DFT results

When Ag3Cu4 in I4mm is calculated with LAK (remark: doubtful: it includes the strain energy of another functional's geometry), the formation energy is 0.13 eV/atom.
We ran PET-OMat-S (machine-learned potential) on ordered Ge0.8Si0.2 (100) in No. 12 (17.2 Å film, hydrogen-capped) and found that its surface energy relative to the bulk and H2 molecules is 0.355 J/m².
We ran PBEsol on Cs2AuH5 in No. 107 (remark: doubtful) and found that its mean electronic relative permittivity is 3.294 and its long-wavelength refractive index (mean over directions) is 1.815.
When a neutral F vacancy in InMnVF6 in P312 (27-atom cell, from the pure elements) is calculated with r2SCAN+rVV10 (remark: doubtful: it includes the strain energy of another functional's geometry), the formation energy is 4.55 eV.
When Sc2Pd2Ge (110) in No. 15 (9.5 Å film) is calculated with SG4, the work function is 2.97 eV.
We ran LDA on Na2Mn3Cl8 in No. 166 and found that its largest spin moment on one atom is 4.304 μB.
When ScPbIO6 in No. 149 is calculated with PBEsol, the formation energy is -1.58 eV/atom.
When a neutral platinum monovacancy (V_Pt) (next to 1 S and 5 Se) in TaPt2SSe5 in No. 8 (36-atom cell, from the pure elements) is calculated with r2SCAN+D3(BJ) (remark: doubtful: a reported test of magnetic order or of stability may not show what is said of it), the formation energy is 1.22 eV.
We ran r2SCAN+SOC on Ba3Ge2Si2 in No. 71 and found that its density of states within about 0.4 eV of the Fermi level is 0.519 states/eV per atom.
We ran r2SCAN+SOC on SrMg2AuGa (100) in No. 107 (6.6 Å film) and found that its density of states within about 0.2 eV of the Fermi level is 0.571 states/eV per atom.
We ran PBEsol on antimony replacing selenium (Sb_Se) (next to 1 Ta and 2 W) in a sheet of TaWS2Se2 (1 in 12) and found that its substitution energy is 1.79 eV.
We ran PBEsol on iron replacing manganese (Fe_Mn) in Sc2TiMnSi2 in No. 115 (1 in 4) and found that its substitution energy is -0.07 eV.